{"formula": "TaMnNi intermetallic", "sg": "Imma, no. 74", "xc": "r2SCAN", "sizes of spin moments (with spin-orbit coupling, Mn) [μB]": 2.83}
{"formula": "La2NiPdCu", "sg": "P21/m", "xc": "r2SCAN", "absorption of a small sphere in water (400 to 700 nm) [μm²/μm³]": 17, "absorption of a small sphere in water (700 to 1350 nm) [μm²/μm³]": 6.0}
{"formula": "MgHg2Se3", "sg": "Imm2", "xc": "r2SCAN+rVV10", "elastic constant (C11) [GPa]": 77.0, "elastic constant (C12) [GPa]": 33.8, "elastic constant (C13) [GPa]": 47.5, "elastic constant (C22) [GPa]": 74.8, "elastic constant (C23) [GPa]": 46.1, "elastic constant (C33) [GPa]": 60.6}
{"formula": "thallium silver beryllium fluoride (TlAgBeF4)", "sg": "P21/m, no. 11", "xc": "r2SCAN", "volume [Å³ per atom]": 14}
{"formula": "La2Cu4AlSn3 intermetallic", "sg": "P-4m2, no. 115", "xc": "r2SCAN", "mean interband ε2 from 800 to 2500 nm": 23}
{"formula": "Y7Ir2Bi2", "sg": "Imm2", "xc": "r2SCAN", "mean Bader charge (Y) [e]": 1.45, "mean Bader charge (Ir) [e]": -3.14, "mean Bader charge (Bi) [e]": -1.93}
{"formula": "ZrNi4Zn8 intermetallic", "sg": "I4/mmm, no. 139", "xc": "r2SCAN", "quadrupole coupling size (Ni) [MHz]": 7.31, "highest NQR line (Ni) [MHz]": 3.89}
{"formula": "Ag2V3SeS6", "sg": "Amm2, no. 38", "xc": "r2SCAN", "mean Bader basin volume (Ag) [Å³]": 20.3, "mean Bader basin volume (V) [Å³]": 9.1, "mean Bader basin volume (Se) [Å³]": 25.2, "mean Bader basin volume (S) [Å³]": 19.8}